First-principles data

amorphous mixed oxide of indium, gallium and zinc in the atomic proportions 1:3:6, O atom (bonded to 1 Ga and 3 Zn; 3.07 Å from the defect) at an O vacancy (charge +2; the missing O was bonded to 4 Zn; nearest metals Zn at 2.2 Å, Zn at 2.3 Å, Zn at 2.5 Å, Zn at 2.6 Å and Zn at 2.7 Å) | DFT (r2SCAN) (remark: such values missed their lab check; a learned potential made the glass) | quadrupole coupling C_Q of ¹⁷O 3.37 MHz | field-gradient asymmetry η 0.30
amorphous In-Zn oxide (In:Zn = 5:1), O atom (bonded to 3 In; 3.81 Å from the defect) at an O vacancy holding one H (charge +1; as H on metal; the missing O was bonded to 4 In; nearest metals In at 2.2 Å, In at 2.3 Å, In at 2.5 Å, In at 2.7 Å and Zn at 2.9 Å) | HSE06 on r2SCAN geometries (remark: such values missed their lab check; a learned potential made the glass) | quadrupole coupling C_Q of ¹⁷O 5.74 MHz
non-crystalline In-Zn oxide of metal composition In:Zn = 2:1, O atom (bonded to 2 In and 1 Zn; to 3 In and 1 Zn without the defect; 2.67 Å from the defect) at an O vacancy holding one H (charge -1; as H on metal; the missing O was bonded to 3 In; nearest metals In at 2.0 Å, In at 2.0 Å, In at 2.2 Å, In at 3.3 Å and In at 3.8 Å) | LAK on r2SCAN geometries (remark: such values missed their lab check; a learned potential made the glass; the structure isn't a minimum in HSE06; it may ionize in a larger cell; metals trap two of the electrons, and in HSE06 such forms are almost never as stable as charge +1; includes a lasting rearrangement of the glass) | quadrupole coupling C_Q of ¹⁷O -2.65 MHz
amorphous mixed oxide of indium, gallium and zinc in the atomic proportions 2:2:1, O atom (bonded to 2 In and 2 Ga; 3.56 Å from the defect) at interstitial H (charge +1; as a hydroxyl; nearest metals Ga at 2.4 Å, Zn at 2.5 Å, Ga at 2.5 Å, Ga at 2.8 Å and In at 2.9 Å) | DFT (r2SCAN) (remark: such values missed their lab check; a learned potential made the glass; includes a lasting rearrangement of the glass) | quadrupole coupling C_Q of ¹⁷O -2.10 MHz | field-gradient asymmetry η 0.25
amorphous mixed oxide of indium, gallium and zinc in the atomic proportions 4:2:3, O atom (bonded to 1 In, 1 Ga and 2 Zn; 2.96 Å from the defect) at an O vacancy holding one H (charge +1; as H on metal; the missing O was bonded to 3 In; nearest metals In at 2.1 Å, In at 2.2 Å, In at 2.4 Å, In at 3.1 Å and In at 3.2 Å) | HSE06 on r2SCAN geometries (remark: such values missed their lab check; a learned potential made the glass) | quadrupole coupling C_Q of ¹⁷O -2.62 MHz
low-density a-InGaZnO4 model with ρ = 5.53 g·cm⁻³, O atom (bonded to 2 In and 1 Zn; 2.76 Å from the defect) at an O vacancy holding one H (charge -1; as H on metal; the missing O was bonded to 2 In and 1 Zn; nearest metals In at 2.0 Å, In at 2.1 Å, Zn at 2.7 Å, Zn at 3.5 Å and In at 3.6 Å) | LAK on r2SCAN geometries (remark: such values missed their lab check; a learned potential made the glass; it may ionize in a larger cell; metals trap two of the electrons, and in HSE06 such forms are almost never as stable as charge +1) | quadrupole coupling C_Q of ¹⁷O 4.15 MHz
amorphous mixed oxide of indium, gallium and zinc in the atomic proportions 2:1:2, O atom (bonded to 3 In and 1 Zn; 2.86 Å from the defect) at interstitial H (charge -1; as H on metal; nearest metals Zn at 1.8 Å, In at 1.8 Å, Zn at 3.0 Å, Ga at 3.0 Å and In at 3.0 Å) | HSE06 on r2SCAN geometries (remark: such values missed their lab check; a learned potential made the glass; usually not the lowest form at this charge; includes a lasting rearrangement of the glass) | quadrupole coupling C_Q of ¹⁷O 1.05 MHz
non-crystalline In-Zn oxide of metal composition In:Zn = 1:1, O atom (bonded to 3 In and 1 Zn at 2.13 to 2.19 Å), defect-free, quenched sample 1 | r2SCAN with semicore states (remark: such values missed their lab check; a learned potential made the glass) | quadrupole coupling C_Q of ¹⁷O 2.91 MHz
amorphous mixed oxide of indium, gallium and zinc in the atomic proportions 1:1:2, O atom (bonded to 2 In and 1 Zn; to 2 In, 1 Ga and 1 Zn without the defect; 3.92 Å from the defect) at interstitial H (charge -1; as a hydroxyl; nearest metals Ga at 2.3 Å, Zn at 2.4 Å, Zn at 2.5 Å, Zn at 2.5 Å and In at 3.1 Å) | LAK on r2SCAN geometries (remark: such values missed their lab check; a learned potential made the glass; it may ionize in a larger cell; metals trap two of the electrons, and in HSE06 such forms are almost never as stable as charge +1) | quadrupole coupling C_Q of ¹⁷O 4.17 MHz
amorphous mixed oxide of indium, gallium and zinc in the atomic proportions 3:1:2, O atom (bonded to 1 In and 2 Ga; 3.69 Å from the defect) at interstitial H (charge +1; as a hydroxyl; nearest metals Zn at 2.3 Å, Zn at 2.4 Å, In at 2.6 Å, In at 2.6 Å and In at 2.8 Å) | HSE06 on r2SCAN geometries (remark: such values missed their lab check; a learned potential made the glass) | quadrupole coupling C_Q of ¹⁷O 5.41 MHz
Ga2O3 with an amorphous structure, O atom (of a hydroxyl; neighbours Ga at 1.94 Å (which has 5 O), Ga at 1.97 Å (5 O); H at 0.968 Å; 0.97 Å from the defect) at interstitial H (charge +1; as a hydroxyl; nearest metals Ga at 2.4 Å, Ga at 2.5 Å, Ga at 3.0 Å, Ga at 3.3 Å and Ga at 3.4 Å) | DFT (r2SCAN) (remark: such values missed their lab check; a learned potential made the glass; the sign means little, as η is near 1) | quadrupole coupling C_Q of ¹⁷O 7.76 MHz | field-gradient asymmetry η 0.90
amorphous mixed oxide of indium, gallium and zinc in the atomic proportions 3:2:1, O atom (bonded to 2 In and 2 Ga; 2.66 Å from the defect) at interstitial H (charge -1; as H on metal; nearest metals Ga at 1.8 Å, In at 2.0 Å, Zn at 2.4 Å, In at 2.5 Å and Ga at 2.8 Å) | HSE06 on r2SCAN geometries (remark: such values missed their lab check; a learned potential made the glass; usually not the lowest form at this charge; includes a lasting rearrangement of the glass; the sign means little, as η is near 1) | quadrupole coupling C_Q of ¹⁷O -2.45 MHz
amorphous mixed oxide of indium, gallium and zinc in the atomic proportions 1:3:2, O atom (bonded to 2 Ga and 1 Zn; 2.59 Å from the defect) at an O vacancy holding one H (charge +1; as H on metal; the missing O was bonded to 1 In and 3 Ga; nearest metals Ga at 1.6 Å, Ga at 2.3 Å, In at 2.4 Å, Ga at 2.5 Å and Ga at 3.1 Å) | HSE06 on r2SCAN geometries (remark: such values missed their lab check; a learned potential made the glass; the sign means little, as η is near 1) | quadrupole coupling C_Q of ¹⁷O -5.78 MHz
non-crystalline In-Zn oxide of metal composition In:Zn = 1:3, O atom (bonded to 2 In and 2 Zn; 3.34 Å from the defect) at an O vacancy (charge 0; the missing O was bonded to 3 In and 1 Zn; nearest metals In at 2.0 Å, In at 2.0 Å, In at 2.7 Å, Zn at 2.7 Å and Zn at 2.9 Å) | DFT (r2SCAN) (remark: such values missed their lab check; a learned potential made the glass; it may ionize in a larger cell) | quadrupole coupling C_Q of ¹⁷O 3.29 MHz | field-gradient asymmetry η 0.45
non-crystalline In-Zn oxide of metal composition In:Zn = 1:5, O atom (bonded to 4 Zn; 3.08 Å from the defect) at an O vacancy (charge +2; the missing O was bonded to 4 Zn; nearest metals Zn at 1.7 Å, Zn at 2.1 Å, Zn at 2.9 Å, Zn at 2.9 Å and Zn at 3.0 Å) | DFT (r2SCAN) (remark: such values missed their lab check; a learned potential made the glass) | quadrupole coupling C_Q of ¹⁷O 2.98 MHz | field-gradient asymmetry η 0.41
amorphous mixed oxide of indium, gallium and zinc in the atomic proportions 2:1:1, O atom (bonded to 2 Ga and 1 Zn; 3.64 Å from the defect) at an O vacancy (charge +2; the missing O was bonded to 2 In and 1 Zn; nearest metals In at 2.5 Å, In at 2.5 Å, Zn at 2.6 Å, Ga at 2.7 Å and Ga at 3.4 Å) | DFT (r2SCAN) (remark: such values missed their lab check; a learned potential made the glass) | quadrupole coupling C_Q of ¹⁷O 4.81 MHz | field-gradient asymmetry η 0.73